Simulation summary

compound & system & theory & shortest interfacial Sn-Cu bond, adsorbate Sn to substrate Cu [angstrom] \\
\hline
SnH4 adsorbed on bare Cu(111) & coverage 1.14 per nm², reacted: split into SnH2 (on Cu) and 2 × H (on Cu), 2 Sn-H bonds opened & vdW-DF2 & 2.69 \\